Calculated properties

Formula & Symmetry & System & Functional & Remark & Result \\
\hline
AlB2-type VB$_2$ & P6/mmm, no. 191 & - & PBEsol+DMFT & - & largest long-lived d-shell local moment in the paramagnetic state 0.132 μ_B; maximum instantaneous local moment of a d shell 1.763 μ_B \\
LaCu$_4$In & F-43m, no. 216 & substitutional strontium on the lanthanum site (Sr$_\text{La}$), site fraction 1/4 & rVV10 & doubtful: it includes the strain energy of another functional's geometry & substitutional energy 0.71 eV \\
delafossite CuGaO$_2$(10-10) surface & - & 6.9 Å slab & SevenNet-0 (machine-learned potential) & - & surface energy per unit area 1.42 J/m² \\
CrRh3 & P-6m2 & - & r2SCAN+rVV10 & doubtful: it includes the strain energy of another functional's geometry & ΔH$_f$ 0.00 eV/atom \\
K$_8$CoCuP$_4$ & P2/m, no. 10 & - & MACE-MPA-0 (machine-learned potential) & - & transverse wave speed c$_T$ in a polycrystalline solid 2.049 km s⁻¹; Debye temperature (elastic) 210.3 K \\
SrRh$_4$Si$_3$ & P4/mmm, no. 123 & neutral strontium interstitial (Sr$_\text{i}$), periodic cell with 32 atoms & LDA & - & DOS near E$_F$ (about ±0.4 eV) 0.411 states/eV per atom \\
Mg$_4$Rh$_2$Ag$_3$(0001) surface & P-3m1, no. 164 & 8.4 Å slab & LDA & - & DOS near E$_F$ (about ±0.2 eV) 0.387 states/eV per atom \\
GeSi$_{13}$ & Cm, no. 8 & substitutional arsenic on the silicon site (As$_\text{Si}$) (site 7 of 7), site fraction 1/65 & OFR2 & doubtful: it includes the strain energy of another functional's geometry & substitutional energy 0.50 eV \\
Ca$_6$Pt$_5$Au & Immm, no. 71 & neutral missing calcium atom (v$_\text{Ca}$) (next to 2 Au, 6 Ca and 6 Pt), 24-atom supercell, referenced to the pure elements & BEEF-vdW & doubtful: it includes the strain energy of another functional's geometry & formation energy E$_f$ 2.50 eV \\
PtPd$_2$Ag$_3$ & P-3m1, no. 164 & - & r²SCAN & - & DOS near E$_F$ (about ±0.4 eV) 0.617 states/eV per atom \\
MnAl$_4$ & - & (110) thin film, t$_{film}$ ≈ 9 Å, surface ∥ parent {210}_cubic, outermost Al → In & GGA-PBEsol & - & magnetic moment per atom 0.30 Bohr magnetons per atom \\
V$_3$Cu(010) surface & Cmmm, no. 65 & 9.7 Å slab & GGA-PBEsol & - & work function 4.54 eV \\
TlGaS2 & I222 & - & r²SCAN & - & mean atomic volume 24.1 Å^3/atom \\
Y$_2$Ga$_4$ScAlN$_8$ & Amm2, no. 38 & - & HSE & - & average bond length from Sc to its 4 closest atoms 2.066 angstrom \\
Ge$_5$SSe$_3$Te & R3m, no. 160 & - & LDA & doubtful: it includes the strain energy of another functional's geometry & ΔH$_f$ -0.21 eV/atom \\
Hf$_2$CrN$_3$ & Immm, no. 71 & - & GGA-PBEsol & without LO-TO splitting & highest-frequency Γ mode without LO–TO splitting 634 cm-1 \\